{"formula": "amorphous phase of In-Ga-Zn-O with 3:1:2 cation stoichiometry", "case": "In atom (neighbours O at 2.08, 2.08, 2.14, 2.18 and 2.30 Å; H at 2.44 Å; nearest metal In at 3.05 Å; 2.44 Å from the defect) at interstitial H (charge 0; as H on metal; nearest metals Zn at 1.9 Å, In at 2.1 Å, In at 2.4 Å, Zn at 2.8 Å and In at 3.3 Å)", "xc": "r2SCAN", "remark": "a learned potential made the glass; the structure isn't a minimum in HSE06; this method's Ga and In couplings were 30 to 70% too small in two measured radicals; the isotropic part lacks core polarization; this form is never the stable one in HSE06", "¹¹⁵In hyperfine tensor average (A_xx + A_yy + A_zz)/3 [MHz]": -88.0, "smallest-magnitude eigenvalue of the In-115 hyperfine matrix [MHz]": -81.0, "principal hyperfine parameter A_ii of ¹¹⁵In (second largest in magnitude) [MHz]": -90.0, "¹¹⁵In A-tensor principal value (largest by absolute value) [MHz]": -92.0}
{"formula": "hexagonal aluminum nitride (01-12)", "sg": "P6_3mc", "case": "structure: wurtzite, slab: 18.3 Å, relaxation cell: 1×1, cut: corrugated (0.61 Å interlock), termination: N on both sides, site: Al on one of the two faces, depth below the outermost atom: 0.33 Å", "xc": "r2SCAN", "remark": "may depend on the slab's thickness", "atomic displacement along the outward surface normal from the bulk-truncated position [angstrom]": -0.25, "displacement parallel to the surface from the ideal bulk site [angstrom]": 0.38, "net Bader charge [e]": 2.37, "d_min(Al-N) [angstrom]": 1.767, "on-site magnetic moment m [μB]": 0.00}
{"formula": "surface vacancy in fcc Ir(331)", "case": "ideal bulk termination", "xc": "PBEsol", "remark": "the same calculation in r2SCAN missed its lab check on pure metals' adatoms", "migration barrier along [-110] [eV]": 2.07, "activation energy for diffusion parallel to [-110] (sum of formation and migration energies) [eV]": 2.89, "migration energy barrier transverse to [-110] [eV]": 2.42, "diffusion activation energy E_A ⊥ [-110] (formation plus migration) [eV]": 3.24}
{"formula": "CO adsorbed on Si-terminated C49-TiSi2(021) (axes a < c < b)", "xc": "detailed balance with unit sticking on r2SCAN+rVV10//rev-vdW-DF2", "remark": "the same calculation in rev-vdW-DF2 missed its lab check on binding energies", "log10 of the thermal desorption rate constant k_des in s⁻¹ at 200 °C": 4.3, "log10 of the thermal desorption rate constant k_des in s⁻¹ at 300 °C": 6.3, "log10 of the thermal desorption rate constant k_des in s⁻¹ at 400 °C": 7.6}
{"formula": "amorphous phase of In-Ga-Zn-O with 1:3:6 cation stoichiometry", "case": "Zn atom (bonded to 4 O; 3.34 Å from the defect) at an O vacancy holding one H (charge +1; as H on metal; the missing O was bonded to 1 In, 2 Ga and 1 Zn; nearest metals Ga at 1.8 Å, Zn at 1.9 Å, In at 2.6 Å, Ga at 2.9 Å and Ga at 3.3 Å)", "xc": "r2SCAN", "remark": "such values missed their lab check; a learned potential made the glass; includes a lasting rearrangement of the glass", "C_Q(⁶⁷Zn) [MHz]": 35.3, "quadrupolar asymmetry": 0.30}
{"formula": "NbI(g) + e⁻ → Nb⁻(g) + I(g)", "xc": "ωB97M-V//ωB97X-D3(BJ)", "remark": "not checked against measurements; includes a large, rough spin-orbit shift; an atom's spin-orbit lowering may be too small", "0 K thermochemical threshold energy [eV]": 2.40}
{"formula": "the aqueous equilibrium [ScCl(H2O)7]²⁺ + Cl⁻ ⇌ [ScCl2(H2O)5]⁺ + 2 H2O", "xc": "LC-ωPBE-D3(BJ)/SMD//B3LYP-D4 with no outer waters", "remark": "the same calculation in ωB97M-V/SMD missed its lab check; the method's mean absolute error on like measurements is 8.8 log units", "binding constant expressed as log10 K at 25 °C": 10.1}
{"formula": "SiH2Cl2/rutile SnO2(110), hydroxylated (terminal OH: 4.7 nm⁻², bridging OH: 4.7 nm⁻²)", "case": "associative (non-dissociative) adsorption at 0.78 nm⁻²", "xc": "RPBE-D3//r2SCAN+rVV10", "remark": "not checked against measurements; depends on the slab's thickness", "E_ad (negative values indicate attraction to the surface) [eV]": -0.38}
{"formula": "clean (111) surface of copper", "case": "reaction [CH3O3S]* + HfCp(NMe2)3 → NMe2* + [CH3O3S]Hf(C5H5)(NMe2)2 (HfCp(NMe2)3 = (cyclopentadienyl)tris(dimethylamido)hafnium) at a full inhibitor layer of methanesulfonic acid (bound by MeSO3H → CH3SO3* + ½ H2; 5.4 per nm²), A = 1.48 nm², P = 10 Pa", "xc": "transition-state theory on r2SCAN+rVV10", "remark": "not checked against measurements; a surface atom is drawn up, over an unknown barrier; an inhibitor lifts off the surface, over an unknown barrier; from a constrained structure, not a true saddle; the reference layer relaxed to a lower form; with estimated vibrations", "base-10 logarithm of the per-site net rate in s⁻¹ at 150 °C, assuming no competing reactions": -17.7, "base-10 logarithm of the per-site net rate in s⁻¹ at 250 °C, assuming no competing reactions": -14.8, "base-10 logarithm of the per-site net rate in s⁻¹ at 350 °C, assuming no competing reactions": -12.8}
{"formula": "gas-phase ion-pair formation e⁻ + SnMe3(iPr) → SnMe3⁻ + iPr⁺ + e⁻", "xc": "PBE0-D3(BJ)//ωB97X-D3(BJ)", "remark": "not checked against measurements", "0 K thermochemical threshold energy [eV]": 8.41}
{"formula": "InGaZnO4 with an amorphous structure", "case": "O atom (bonded to 1 Ga and 2 Zn; 2.72 Å from the defect) at interstitial H (charge -1; as H on metal; nearest metals Ga at 1.6 Å, Zn at 2.9 Å, Ga at 3.2 Å, In at 3.2 Å and Ga at 3.3 Å)", "xc": "LAK on r2SCAN geometries", "remark": "such values missed their lab check; a learned potential made the glass; usually not the lowest form at this charge", "¹⁷O quadrupole coupling C_Q (eQV_zz/h) [MHz]": 5.01}
{"formula": "cubic aluminum phosphide", "case": "B_P center", "xc": "HSE06", "acceptor ionization energy (0/−) [eV]": 0.68, "E_CBM - E(0/−) [eV]": 1.61, "E(−/2−) - E_VBM [eV]": 1.34, "E_CBM - E(−/2−) [eV]": 0.95}
{"formula": "splitting of CH2CCHCCH* into co-products CH2CCH* and CHC* on the (111) face of molybdenum", "xc": "harmonic transition-state theory on r2SCAN+rVV10//rev-vdW-DF2", "remark": "the same calculation in rev-vdW-DF2 missed its lab check on barriers", "base-10 logarithm of the forward reaction rate constant in s⁻¹ at 200 °C": 6.9, "base-10 logarithm of the forward reaction rate constant in s⁻¹ at 300 °C": 8.0, "base-10 logarithm of the forward reaction rate constant in s⁻¹ at 400 °C": 8.8, "300 °C reverse rate constant per site at unit coverages, log10(k/s⁻¹)": -2.3, "log10 of the reaction probability per gas-surface collision at 300 °C": 0.0}
{"formula": "a free-standing (110) film of 4 cation layers cut from polar orthorhombic (Pca21) ZrO2", "case": "polar axis c, bare", "xc": "r2SCAN+rVV10", "remark": "not checked against measurements; the k-mesh can miss a band edge", "electron affinity from the bulk CBM, averaged over both surfaces [eV]": 1.75}
{"formula": "Ga DB backed by three N atoms near the interface of SiO2 with the polar faces of GaN", "case": "0.7 Å into the GaN from interface 1, the Ga face, (0001), of GaN against SiO2, total charge 0, reaction: Ga• + H2 → Ga-H + H", "xc": "HISS + transition-state theory with a kT/h prefactor", "remark": "one path at one site in one model; the released atom ends up bonded, not free; more than one step, with one saddle converged; not checked against measurements", "log10 of the ZPE-corrected reverse rate constant in s⁻¹ at 125 °C": 5.2, "log10 of the ZPE-corrected reverse rate constant in s⁻¹ at 400 °C": 8.6}
{"formula": "gas-phase dissociation AcOtBu⁻ (in loosely held pieces) → (CH3)3COCO + CH3⁻", "case": "parent molecule: tert-butyl acetate", "xc": "ωB97M-V//ωB97X-D3(BJ)", "remark": "not checked against measurements; the ion is at best metastable", "0 K dissociation energy [eV]": 3.70}
{"formula": "C", "sg": "Fd-3m", "case": "O on C's site, charge +2, no free-carrier scattering, 1e20 defects/cm³", "xc": "PBEsol (partly with r2SCAN force constants) + T-matrix and Boltzmann transport", "remark": "the same calculation in r2SCAN missed its lab check on dopants that give free carriers; from a small supercell, whose images affect the defect strongly", "average phonon-defect relaxation rate 1/τ at 4 THz, mass mismatch only [ns⁻¹]": 0.0051, "average phonon-defect relaxation rate 1/τ at 6 THz, mass mismatch only [ns⁻¹]": 0.028, "average phonon-defect relaxation rate 1/τ at 8 THz, mass mismatch only [ns⁻¹]": 0.097, "average phonon-defect relaxation rate 1/τ at 12 THz, mass mismatch only [ns⁻¹]": 0.71, "average phonon-defect relaxation rate 1/τ at 16 THz, mass mismatch only [ns⁻¹]": 4.5, "average phonon-defect relaxation rate 1/τ at 24 THz, mass mismatch only [ns⁻¹]": 9.6}
{"formula": "NH3 + O → NH2 + OH reaction with all species adsorbed on Rh(211)", "xc": "harmonic transition-state theory on RPBE//rev-vdW-DF2", "remark": "a lower minimum lies just before the saddle", "common logarithm of the rate constant of the forward reaction in s⁻¹ per site, at 200 °C and unit coverages": 3.6, "common logarithm of the rate constant of the forward reaction in s⁻¹ per site, at 300 °C and unit coverages": 5.0, "common logarithm of the rate constant of the forward reaction in s⁻¹ per site, at 400 °C and unit coverages": 6.1}
{"formula": "SiH4 on unpassivated, bare Re(0001)", "case": "associative (non-dissociative) adsorption at 0.95 nm⁻²", "xc": "r2SCAN+rVV10", "remark": "partly dissociated, with a bond stretched by over 18%", "deformation energy of the surface [eV]": 0.20, "adsorbate strain energy (distortion/interaction analysis) [eV]": 2.14, "adsorbate-surface interaction energy E_int at the adsorbed geometry [eV]": -5.47, "nonlocal dispersion contribution to the adsorption energy [eV]": -0.32, "ΔE_ZPE on adsorption [eV]": -0.01, "highest harmonic vibrational frequency of the adsorbate [cm⁻¹]": 2229}
{"formula": "SiO2/4H-SiC(1-100) stack", "case": "C atom (bonded to 1 H at 1.10 Å and 3 Si at 1.87 to 1.88 Å; 0.2 Å into the 4H-SiC from the interface) in a stack", "xc": "r2SCAN ΔSCF on HSE06 geometries", "remark": "atoms' shifts narrowly missed their lab check; one small model of the interface", "ΔBE(C 1s) vs. the 4H-SiC interior mean [eV]": 0.25}
{"formula": "gas-phase reaction [Y(SiMe3)3]2 → 2 Y(SiMe3)3", "xc": "PBE0-D3(BJ)", "remark": "not checked against measurements", "298 K dissociation enthalpy [kJ/mol]": 380.2, "ΔS(298 K, 1 bar) for the reaction [J/(mol K)]": 277}
{"formula": "a-TiO2 slab with 4.1 surface OH per nm²", "case": "reaction Ru(tmm)(CO)3 → Ru(tmm)(CO)2* + CO (Ru(tmm)(CO)3 = tricarbonyl(trimethylenemethane)ruthenium) at a full inhibitor layer of acetylacetone (enol) (bound by Hacac + OH* → C5H7O2* + H2O; 2.0 per nm²), 1.46 nm² of surface per supercell", "xc": "optB88-vdW//r2SCAN+rVV10", "remark": "not checked against measurements; an unconfirmed saddle; one patch of a glass that a learned potential made", "E_TS − E(separated reactants) [eV]": 0.98, "transition-state energy relative to the adsorbed state [eV]": 2.01, "inhibitor-induced shift in transition-state energy (inhibited minus uninhibited surface, each at its best site) [eV]": 0.25}
{"formula": "H3O⁺-assisted hydrolytic cleavage of the Ge–O linkage of Ge(OH)3-OSi(OH)3 (a molecular model of SiGe oxide) in water", "case": "extra explicit waters: 3, etchant: 1 M, mechanism: associative", "xc": "ωB97M-V/SMD//B3LYP-D4", "remark": "this method missed its lab check; probably too high, as the hydronium must stay beside the bond", "electronic energy of the reactant complex relative to the isolated reactants [kJ/mol]": -58.7, "ΔE‡_el (separated reactants → TS1, Ge-O bond formation) [kJ/mol]": -37.1, "electronic energy ΔE of the first intermediate (an adduct) with the separated reactants as zero [kJ/mol]": -44.8, "E_el(TS2, H transfer) − E_el(separated reactants) [kJ/mol]": -14.4, "electronic energy of the second reaction intermediate (adduct) measured from the reactants at infinite separation [kJ/mol]": -20.6, "electronic energy of TS3 (Ge–O bond cleavage and H transfer) relative to separated reactants [kJ/mol]": -15.7}
{"formula": "α-quartz silica", "case": "F_O-F_O pair, charge -1, spin 1/2, about C1 symmetry, nucleus: O with 2 Si at 1.60 to 1.61 Å, 3.31 Å from the atom with the most spin", "xc": "DD-PBE0 on HSE06 geometries", "remark": "this charge is never the stable one", "isotropic ¹⁷O hyperfine constant A_iso [MHz]": -24.4, "¹⁷O axial hyperfine parameter b with A∥ = a + 2b [MHz]": -2.12, "¹⁷O quadrupole coupling constant [MHz]": -5.83, "site spin magnetisation (Voronoi-cell integration) [electrons]": 0.041}
{"formula": "gas-phase dissociative ionization e⁻ + Mo(NtBu)Me → MoMe⁺ + NtBu + 2 e⁻", "xc": "B2GP-PLYP-D3(BJ)//ωB97X-D3(BJ)", "remark": "not checked against measurements", "0 K thermochemical threshold energy [eV]": 11.70}
{"formula": "beta-Si3N4", "sg": "P63/m", "case": "C on Si's site next to interstitial O, charge -1, spin 1/2, about C1 symmetry, nucleus: N with 3 Si at 1.73 to 1.75 Å, 2.75 Å from the atom with the most spin", "xc": "HSE06", "remark": "this charge is never the stable one", "a_iso(¹⁴N) [MHz]": 3.53, "nitrogen-14 anisotropic hyperfine parameter (A∥ − a)/2 [MHz]": 1.70, "¹⁴N nuclear quadrupole coupling constant [MHz]": -2.32, "η_EFG": 0.09, "site spin magnetisation (Voronoi-cell integration) [electrons]": 0.027, "net s-electron spin within the atom's projector augmented-wave sphere [electrons]": 0.002}
{"formula": "ZrSi2", "sg": "Cmcm", "case": "(001) top surface, current in that plane and perpendicular to [100], single crystal with fully diffuse surfaces", "xc": "r2SCAN + a Boltzmann size-effect model", "remark": "not checked against measurements; its bulk resistivity comes from a calculation that missed its lab check", "electrical resistivity at T = 295 K for a square cross-section interconnect line with 5 nm width [uOhm cm]": 121, "electrical resistivity at T = 295 K for a square cross-section interconnect line with 10 nm width [uOhm cm]": 77.4, "electrical resistivity at T = 295 K for a square cross-section interconnect line with 20 nm width [uOhm cm]": 55.0}
{"formula": "1L MoS2, adsorbed oxygen at an areal density of 11.5 atoms/nm²", "case": "reaction 1/2 O2(g) → O(surface), periodic surface cell, 1.40 nm² in area", "xc": "rev-vdW-DF2//r2SCAN+rVV10", "remark": "not checked against measurements; a rebuilt layer, which a real surface needn't reach", "average reaction energy from zero to this coverage [eV]": -1.21, "avg. reaction energy, initial coverage 8.6 nm⁻², final coverage as stated [eV]": -1.30}
{"formula": "wurtzite GaN", "sg": "P63mc", "case": "B on Ga's site next to F on N's site, charge 0, C3v symmetry, atom: the defect's B, with 1 F and 3 N as neighbours", "xc": "r2SCAN", "single-atom spring constant k_max along the stiffest direction with all other atoms clamped [eV/Å²]": 29.3, "intermediate principal value of the onsite force-constant tensor Φ_ii (all other atoms clamped) [eV/Å²]": 18.6, "self-force constant along the softest principal axis with the rest of the lattice frozen [eV/Å²]": 17.9}
{"formula": "hydrogen interstitial (H_i) in a-In-Ga-Zn-O with In:Ga:Zn = 2:1:3", "case": "independent structural model 5 with 162 atoms", "xc": "HSE06 + transition-state theory with r2SCAN prefactors", "remark": "a learned potential made the glass; the activation energy is too high, to judge by measurements", "log10 D (cm²/s) at 100 °C, q = +1": -21.4, "log10 D (cm²/s) at 200 °C, q = +1": -17.1, "log10 D (cm²/s) at 300 °C, q = +1": -14.2, "log10 D (cm²/s) at 400 °C, q = +1": -12.3}
{"formula": "gaseous Ta(SiMe3)Cl4", "xc": "PBE0-D3(BJ)", "permanent dipole moment [D]": 1.60, "HOMO eigenvalue [eV]": -7.23, "computed E_LUMO − E_HOMO [eV]": 4.26, "ZPE correction to the electronic energy [kJ/mol]": 306.9, "standard molar entropy at 298 K [J/(mol K)]": 538, "harmonic ν̃ of the most intense IR band [cm⁻¹]": 857}
{"formula": "fluorinated α-Al2O3(0001), with 15.3 F per nm²", "case": "reaction Al(acnac)* + 2 F* → Al vacancy + AlF2(acnac)(g) (acnac = 4-iminopent-2-en-2-olate) at a top Al atom (originally bonded to 3 O and 3 F), 1.37 nm² cell", "xc": "RPBE//r2SCAN+rVV10", "remark": "not checked against measurements", "desorption energy (E_des) of the etch product [eV]": 0.19}